Calculated properties

The reaction O-GaEt2* + H2O2 → O-GaEt(OOH)* + C2H6 (co-reactant's ligand exchange; following O-H* + GaEt3 → O-GaEt2* + C2H6; the grafted Ga is bonded to one O and one OH of the surface) on (101)-oriented alpha-cristobalite SiO$_2$ with a silanol number of 4.9 OH/nm2 (all single silanols) (computational cell spanning 1.63 nm^2) was studied in r2SCAN+rVV10, where its lower bound on the transition state's imaginary frequency equals 1180 cm-1.